Computed values

According to PET-OMAD-S (machine-learned potential), Hf3TiS4 (Fmm2) has an energy of mixing from TiS and HfS in the P-6m2 structure of 15.93 meV/atom.